Task: estimate the HSE06-D3(BJ)//r2SCAN+rVV10 with a ωB97M-V cluster correction result for the reaction O-AlMe(OiPr)* + H2O → O-AlMe(OH)* + iPrOH (co-reactant's ligand exchange; following O-H* + AlMe2(OiPr) → O-AlMe(OiPr)* + CH4; the grafted Al is bonded to one O and one OH of the surface) on α-cristobalite SiO2(101) surface with 4.9 single silanol groups/nm² (calculated in a cell of 1.63 square nanometers) (remark: not checked against measurements).
Answer: ΔE_rxn (separated reactants → separated products) 0.54 eV, ΔE_rxn from separated reactants to products still adsorbed on the surface -0.70 eV and volatile by-product desorption energy 1.24 eV

Q: What does rev-vdW-DF2 give for an ordered monolayer of the aminosilane C8H21NSi (O-H* + R-SiMe2(NMe2) → O-SiMe2R* + HNMe2, R = butyl) on hydroxylated monoclinic HfO2(001), with 7.6 bridging OH per nm² (2.53 molecules per nm², 2 per cell)?
A: The number of gauche defects in the tails is 0 per cell, the mean molecule–substrate bond count is 1 per molecule and the mean bond length between adsorbate Si and surface O is 1.69 Å.